Simulation summary

We ran HSE06 on a neutral vacancy on the N sublattice (VN) in hexagonal Ba3RuN3 in P6_3/m (calculated in a cell of 28 atoms) (remark: doubtful: the cells may be in different spin or electronic states, so their differences needn't come from the stated change) and found that its density of states within about 0.4 eV of the Fermi level is 0.458 states/eV per atom.
We ran PET-OMat-S (machine-learned potential) on InGa2YSc2N6 in Amm2 and found that its volume is 14 Å³/atom.